Calculated properties

c-Si, Zn_{i} defect, charge +1, spin 1/2, about Td symmetry, nucleus: Si with 4 Si at 2.36 to 2.42 Å and 1 Zn at 2.76 Å, 2.76 Å from the atom with the most spin, mean of 6 alike / HSE06 (remark: probably depends on the cell's size; the isotropic part lacks core polarization) / isotropic ²⁹Si hyperfine parameter A_iso: -26.3 MHz / anisotropic ²⁹Si hyperfine constant b (A∥ = a + 2b): -0.43 MHz